LAK on r2SCAN geometries run on In-Ga-O in the amorphous phase (In:Ga at. ratio 2:1), O atom (bonded to 3 In; 3.42 Å from the defect) at an O vacancy holding one H (charge -1; as H on metal; the missing O was bonded to 2 In and 1 Ga; nearest metals Ga at 1.9 Å, In at 2.2 Å, In at 2.3 Å, In at 3.0 Å and In at 3.6 Å) (remark: such values missed their lab check; a learned potential made the glass; it may ionize in a larger cell; metals trap two of the electrons, and in HSE06 such forms are almost never as stable as charge +1; includes a lasting rearrangement of the glass) finished: quadrupole coupling C_Q of ¹⁷O = 5.21 MHz
ωB97X-D3(BJ) run on gaseous BMe2(NC4H8)⁺, doublet, cation of: dimethyl(pyrrolidino)borane finished: Hirshfeld charge on the B atom = 0.27 e, Hirshfeld charge on each methyl ligand = 0.04 e, Hirshfeld charge on the pyrrolidino ligand = 0.64 e, Hirshfeld spin population on the B atom = 0.04, Hirshfeld spin population on each methyl ligand = 0.04, Hirshfeld spin population on the pyrrolidino ligand = 0.89
HSE06 on r2SCAN geometries run on amorphous In-Ga-Zn-O (In:Ga:Zn = 5:1:3), O atom (bonded to 3 In; 2.68 Å from the defect) at an O vacancy (charge +2; the missing O was bonded to 2 In and 2 Zn; nearest metals In at 2.1 Å, Zn at 2.4 Å, In at 2.6 Å, Zn at 2.8 Å and Zn at 2.8 Å) (remark: such values missed their lab check; a learned potential made the glass; includes a lasting rearrangement of the glass) finished: quadrupole coupling C_Q of ¹⁷O = 4.94 MHz
HSE06 ΔSCF on r2SCAN+rVV10 geometries run on clean Ge(100)-p(2×2) surface with asymmetric dimers, C atom (in C8H24N4Ta; bonded to 3 H and N; one of 8 alike) of the adsorbed product of the step Ta(NMe2)5 → Ta(NMe2)4* + NMe2*, adsorbed at an areal density of 0.78/nm² (remark: not checked against measurements; the product may have lower forms) finished: core-level C 1s binding-energy shift (relative to C bonded to 3 H and N in gaseous Ta(NMe2)5) = 0.11 eV